First-principles data

At the DFT (PBEsol) level, a neutral germanium monovacancy (V(Ge)) (site 1 of 5) in Ge₅Si₇ (#156) (36-atom cell) shows a mean outward shift of the defect site's first shell of neighbours of -0.434 Å and a largest shift of a host atom of 0.483 Å.